{"compound": "CaBe4CN2", "space_group": "Amm2, no. 38", "method": "r²SCAN", "incompressibility [GPa]": 166}
{"compound": "BaLaGe3", "space_group": "I-42d, no. 122", "method": "r²SCAN", "incompressibility [GPa]": 50}